Simulation summary

cubic diamond (C), B–Al complex (B_C–Al_C), charge +1, spin 1/2, about Cs symmetry, nucleus: B with 3 C at 1.53 Å and 1 Al at 1.92 Å, part of the defect, 3.13 Å from the atom with the most spin
functional: HSE06
remark: probably depends on the cell's size; in a test radical the isotropic part was over 25% off the all-electron value
smallest-magnitude principal value of the ¹¹B hyperfine tensor: -2.59 MHz
¹¹B principal hyperfine component A_2 (intermediate in magnitude): -4.78 MHz
principal ¹¹B hyperfine coupling constant with the largest absolute value: -5.44 MHz
core-polarization contribution to the ¹¹B isotropic hyperfine coupling constant: -1.19 MHz

cubic BN, vacancy–Si complex (V_B–Si_B), charge 0, spin 1, about Cs symmetry, nucleus: B with 4 N at 1.52 to 1.58 Å, 1.52 Å from the atom with the most spin
functional: HSE06
remark: in a test radical the isotropic part was over 25% off the all-electron value
smallest-magnitude principal value of the ¹¹B hyperfine tensor: -7.18 MHz
¹¹B principal hyperfine component A_2 (intermediate in magnitude): -11.0 MHz
principal ¹¹B hyperfine coupling constant with the largest absolute value: -11.9 MHz
core-polarization contribution to the ¹¹B isotropic hyperfine coupling constant: 1.05 MHz